Computed values

We ran DFT-r2SCAN on an N vacancy with added F near the interface of Al2O3 on GaN(0001) (0.9 Å into the GaN from interface 2, the N face, (000-1), of GaN against Al2O3) (remark: one site in one model; a lower state of another sort isn't counted; not checked against measurements) and found that its F binding energy (positive if bound) relative to interstitial F 5.1 Å into GaN, Fermi level at the GaN VBM is 6.29 eV.